When the reaction Co(CH2CHCH)(CO)3* → Co(CO)3* + CH2CHCH* on Co(0001) is calculated with harmonic transition-state theory on RPBE//rev-vdW-DF2 (remark: the saddle is mainly another motion than the bond's breaking), the log10(k_f/s⁻¹) at 200 °C is 12.5, the log10(k_f/s⁻¹) at 300 °C is 12.7 and the log10(k_f/s⁻¹) at 400 °C is 12.8.